Computed values

## Ag₃Au₄La₂ (space group Fmmm), (001) face, 21.7 Å film
HSE12 results
theoretical VBM–CBM gap: 0.0 eV

## In3AlAs4 (space group P3m1), (11-20) surface, 10.5 Å film
HSE06 results
γ_surf: 0.5 J m-2

## Al₃InAs₂Sb₂ (space group R3m), (112̄0) face, 10.6 Å film
r²SCAN results
electron affinity χ: 4.2 eV

## HgTl₂Br₄ (space group C2/m), (110) face, 8.4 Å film
PET-MAD-S 1.6 (machine-learned potential) results
γ_surf: 0.1 J m-2